We ran HSE06 on r2SCAN geometries on a Zn atom (neighbours O at 1.93, 1.98 and 2.02 Å; H at 1.66 Å; nearest metal Ga at 2.89 Å; 1.66 Å from the defect) at interstitial H (charge -1; as H on metal; nearest metals Zn at 1.7 Å, Zn at 1.7 Å, Ga at 2.2 Å, In at 2.8 Å and In at 3.0 Å) in non-crystalline InGaZnO4 (remark: such values missed their lab check; a learned potential made the glass; usually not the lowest form at this charge) and found that its quadrupole coupling C_Q of ⁶⁷Zn is 15.9 MHz and its field-gradient asymmetry η is 0.55.